* Zr2TiPtS8 in P2/m, +1.2% uniaxial strain along [010]: SevenNet-l3i5+D3(BJ) (machine-learned potential) volume 19.7 Å³/atom
* trigonal In2TaTi3C2 in P3m1: DFT-HSE06 volume 14.9 Å³/atom